DFT results

Crystal, Theory, Result
cubic SrHg(110)/cubic InSb(110), r2SCAN+rVV10, minimum interfacial distance 2.97 Å; interfacial dipole -1.48 eV
face-centered cubic Pd(100)/trigonal SnSe₂(0001), r2SCAN+rVV10, minimum interfacial distance 2.40 Å; interfacial dipole -0.173 eV
tetragonal ScVO₄(100)/tetragonal SnO₂(110) heterointerface, r2SCAN+rVV10 with HSE06 band edges, VBM of ScVO₄ relative to SnO₂ -0.151 eV; CBM of ScVO₄ relative to SnO₂ 1.14 eV
tetragonal Si₃Ge(112) [diamond structure (110)]/tetragonal CuGaSe₂(110) heterointerface, r2SCAN+rVV10 with HSE06 band edges, VBM of Si₃Ge relative to CuGaSe₂ 0.486 eV; CBM of Si₃Ge relative to CuGaSe₂ -0.0528 eV
P-3m1 SnS2(0001) on P63mc ZnS(10-10) [4H polytype], r2SCAN+rVV10 with HSE06 band edges, VBM of SnS₂ relative to ZnS -0.984 eV; CBM of SnS₂ relative to ZnS -2.14 eV
1L-BiOI supported on HfN(100), r2SCAN+rVV10, work per unit area to rigidly separate the interface 1.01 J m-2; interface distance d 3.03 Å; contact work function 2.25 eV; ΔE_vac on adding the sheet 1.71 eV
orthorhombic GeAsSe(001)/rhombohedral Ga₂O₃(011̄2) heterointerface, r2SCAN+rVV10 with HSE06 band edges, VBM of GeAsSe relative to Ga₂O₃ 1.15 eV; CBM of GeAsSe relative to Ga₂O₃ -1.21 eV
tetragonal InGaSb₂(100) [zincblende (110)]/orthorhombic InSbS₃(001), r2SCAN+rVV10, work of separation (WoS) 0.164 J m-2; minimum interfacial distance 2.94 Å; interfacial dipole 0.0374 eV